Within rVV10, C7H8N4Te (P21) (ε_biax = -3% in the (010) plane, all other strains zero) (remark: doubtful: the cell isn't fully relaxed) is found to have a hole effective mass (harmonic mean over directions) of 3.471 m₀, an E(ε) − E(0) of 2.231 meV atom⁻¹ and an average of the two in-plane principal stresses (tension taken as positive) of -1.333 GPa.
Within r2SCAN meta-GGA, Nb2Co8NiGa (P3m1) (remark: doubtful: it includes the strain energy of another functional's geometry) is found to have an E_f of 0.0 eV atom⁻¹.
Zn6SSe2Te3 (Pm) (+3% biaxial strain in the (001) plane) was studied in PET-OMat-S (machine-learned potential), where its E(ε) − E(0) equals 14.41 meV atom⁻¹ and its average of the two in-plane principal stresses (tension taken as positive) equals 2.844 GPa.
Within r²SCAN+D3(BJ), ZrTeHI (R3m) is found to have a hole effective mass (harmonic mean over directions) of 0.629 m₀, a shear modulus (VRH average) of 23.13 GPa, a Young's modulus (Voigt–Reuss–Hill average) of 57.25 GPa, a single-crystal elastic constant C11 of 122.5 GPa and a single-crystal elastic constant C12 of 32.67 GPa.
CuBS2 (P21) was studied in v2-sregTM, where its hole effective mass (harmonic mean over directions) equals 1.613 m₀.
BePb4S3Se2 (I4/mmm) was studied in GGA-PBEsol (remark: without LO-TO splitting), where its highest-frequency Γ mode without LO–TO splitting equals 670 cm-1.
ScInAl2N4 (C2/m) was studied in r2SCAN meta-GGA, where its bulk modulus B0 equals 231 GPa.
Within GGA-PBEsol, Zr3Pt2NiSi3 (P3m1) is found to have a bulk modulus B0 of 164 GPa.
TaNbSe (P4mm) (P4mm ordered phase, 54% dissimilar pairs) was studied in DFT-LDA, where its DOS within ~0.4 eV of EF equals 0.608 states/eV per atom.
Within r²SCAN+rVV10, HfFeGa2 (Cmcm) (remark: doubtful: it includes the strain energy of another functional's geometry) is found to have an E_f of -0.3 eV atom⁻¹.
Tl4HClBr2 (P2/m) was studied in r2SCAN meta-GGA, where its calculated direct gap Eg,dir equals 2.438 eV.
Within GGA-PBEsol, Ta2WB6 (R-3m) (+2% axial strain in the [11-20] direction) is found to have a DOS within ~0.2 eV of EF of 0.399 states/eV per atom, an E(ε) − E(0) of 5.042 meV atom⁻¹ and an axial stress under uniaxial loading (tensile positive) of 8.827 GPa.